DFT results

## dititanium nitride (P4$_2$/mnm), $\mathrm{Pt_{N}}$ defect
r²SCAN results
remark: not checked against measurements
Pt impurity formation energy, referenced to bulk Pt and N$_2$: 6.65 eV